Simulation summary

transition-state theory on HSE06-D3(BJ)//r²SCAN+rVV10 with a ωB97M-V cluster correction run on amorphous SiO2 with 4.1 OH per nm², reaction O-SiMe2Cl* + H2O → O-SiMe2(OH)* + HCl (co-reactant's ligand exchange; following O-H* + SiMe2Cl2 → O-SiMe2Cl* + HCl; the grafted Si is bonded to one O of the surface), 1.45 nm² cell (remark: r2SCAN+rVV10 missed its lab check on barriers; one patch of a glass that a learned potential made) finished: log_10 r for barrier crossing from the gas phase (r in s⁻¹ per unoccupied site, p = 1 Torr, T = 100 °C) = -7.1, log_10 r for barrier crossing from the gas phase (r in s⁻¹ per unoccupied site, p = 1 Torr, T = 200 °C) = -5.4, log_10 r for barrier crossing from the gas phase (r in s⁻¹ per unoccupied site, p = 1 Torr, T = 300 °C) = -4.4, log_10 r for barrier crossing from the gas phase (r in s⁻¹ per unoccupied site, p = 1 Torr, T = 400 °C) = -3.6, log10(k/s⁻¹) from the adsorbed state at 100 °C = -3.6, log10(k/s⁻¹) from the adsorbed state at 200 °C = -0.8
transition-state theory on HSE06-D3(BJ)//r²SCAN+rVV10 run on clean germanium (001) surface with a 2×1 reconstruction, reaction GeH3CH3(g) → GeH2CH3* + H* (dissociative adsorption) at the two atoms of one dimer (bare Ge and bare Ge), A = 2.56 nm² per surface cell (remark: r2SCAN+rVV10 missed its lab check on barriers) finished: lg(r/s⁻¹) per free surface site, gas → TS, 1 Torr, 300 °C = 0.9, lg(r/s⁻¹) per free surface site, gas → TS, 1 Torr, 400 °C = 1.1, lg(r/s⁻¹) per free surface site, gas → TS, 1 Torr, 500 °C = 1.2, log10(k/s⁻¹) from the adsorbed state at 300 °C = 6.3, log10(k/s⁻¹) from the adsorbed state at 400 °C = 7.2, log10(k/s⁻¹) from the adsorbed state at 500 °C = 7.9
transition-state theory on RPBE//r²SCAN+rVV10 run on (111) surface of silicon with every outermost atom terminated by a single chlorine atom, etch step (*Si)3SiCl + H2O(g) → (*Si)3Si(OH) + HCl(g) (H2O replacing Cl), simulation cell of 1.15 nm² (remark: r2SCAN+rVV10 missed its lab check on barriers) finished: common logarithm of the rate in s⁻¹ per empty site for crossing the barrier from the gas at 1 Torr and 25 °C = -27.8, common logarithm of the rate in s⁻¹ per empty site for crossing the barrier from the gas at 1 Torr and 250 °C = -15.3, common logarithm of the rate in s⁻¹ per empty site for crossing the barrier from the gas at 1 Torr and 600 °C = -8.5